Simulation summary

Crystal	Symmetry	System	experimental value	Theory	Calculated E<sub>gap</sub> [eV]
NiInF6	R-3	-	-	r2SCAN	0.9
wurtzite AlSb	#186	-	AlSb (F-43m): band gap = 1.58 eV (indirect)	r2SCAN+rVV10	1.4
TlAlF<sub>4</sub>	#15	-	-	PBE0	6.3
HfSnO<sub>4</sub>	#113	-	-	HSE06	4.5
grossular (Ca<sub>3</sub>Al<sub>2</sub>Si<sub>3</sub>O<sub>12</sub>)	-	start: r²SCAN	-	GW (G₀W₀@r2SCAN)	8.6
Sc2BiSe	P63/mmc	-	-	vdW-DF-cx	0.0
orthorhombic CaHfO3	Pnma	-	-	r2SCANh	5.9
La<sub>2</sub>GeTe<sub>4</sub>	#12	-	-	HSE06	1.2